First-principles data

At the DFT (r2SCAN) level, an O atom (bonded to 2 Ga and 2 Zn; 3.09 Å from the defect) at an O vacancy holding one H (charge +1; as H on metal; the missing O was bonded to 2 In, 1 Ga and 1 Zn; nearest metals In at 2.0 Å, Zn at 2.2 Å, In at 2.8 Å, Ga at 3.3 Å and Ga at 3.5 Å) in non-crystalline InGaZnO<sub>4</sub> formed by cooling at 270 kelvin per picosecond (remark: not checked against measurements; a learned potential made the glass; includes a lasting rearrangement of the glass; without the cell's charged background, about 0.2 eV higher per unit of positive charge; with the core hole its sign may differ) shows an initial-state O 1s binding-energy shift (relative to its element's mean in the defect-free film) of 0.48 eV and an initial-state O 1s binding-energy shift (relative to the same atom without the defect) of -0.03 eV.